First-principles data

| formula | space group | system | functional | remark | total spin population on the In atoms [electrons] | total spin population on the O atoms [electrons] | total spin population on the P atoms [electrons] | total spin population on the Si atoms [electrons] |
|---|---|---|---|---|---|---|---|---|
| zinc-blende InP | F-43m | O on P's site next to Si on In's site, charge +1, spin 1/2, about Cs symmetry | PBEsol on HSE06 geometries | this charge is never the stable one | 0.53 | 0.08 | 0.38 | 0.01 |